{"compound": "isolated HfO2(011) slab of 5 cation layers cleaved from the bulk polar orthorhombic Pmn21 phase", "system": "indexed on a 3.4 × 5.1 × 3.8 Å cell, with 1 × (OH⁻ added on the positive face and H⁺ added on the negative face) per 43 Å² cell, faces named by its polarization as cut", "method": "one-shot HSE06 on r2SCAN+rVV10 orbitals and geometries", "remark": "not checked against measurements; the film left that phase as it relaxed, and what it became depends on the search; sensitive to the arrangement of H; the k-mesh can miss a band edge", "ionisation energy (polarization's positive face) [eV]": 6.24, "ionisation energy (polarization's negative face) [eV]": 7.40, "electron affinity (polarization's positive face) [eV]": 1.17, "electron affinity (polarization's negative face) [eV]": 2.33, "calculated band gap (counting any surface states) [eV]": 5.07}